formula; system; method; remark; E_vac − E_VBM [eV]
Ga1 In1 Se2; atomically thin sheet, 2L, θ = 180°, Se-over-hollow registry; PBE+D3; doubtful; 5.32
Pt1 S1 Se1; atomically thin sheet, double layer, interlayer rotation 180°, Se–Se eclipsed across the interface; HSE; doubtful; 6.38
InGaS2; sheet; PBE+D3(BJ); doubtful; 6.55
germanium selenide (GeSe); atomically thin sheet, parallel bilayer, Ge-on-Se stacking; PBE+SOC; doubtful; 5.72
S1 Te1 W1; atomically thin sheet, 2L, θ = 180°, S-over-hollow registry; HSE06@PBE; doubtful; 3.42
Bi1 S4 Sb1 Sn1; atomically thin sheet, double layer, interlayer rotation 180°, S–S eclipsed across the interface; rev-vdW-DF2; doubtful; 5.97
gallium selenide (GaSe); atomically thin sheet, 2L, θ = 180°, Se-over-hollow registry; HSE06@PBE; -; 5.84
germanium carbide (GeC); atomically thin sheet, 2L, θ = 180°, C-over-hollow registry; SCAN; -; 5.14
LaLuGeI2; sheet, two layers, parallel, I over Lu; PBEsol+D3(BJ); doubtful: the smearing may have much effect on the result; 4.44
S1 Se1 Zr1; atomically thin sheet; HSE; doubtful; 6.23
Ga1 In1 S1 Se1; atomically thin sheet, parallel bilayer, Se-on-In stacking; RPBE+D3; doubtful; 6.24
MoTe2; sheet, two layers, parallel, Te over a hollow; rev-vdW-DF2; doubtful; 4.98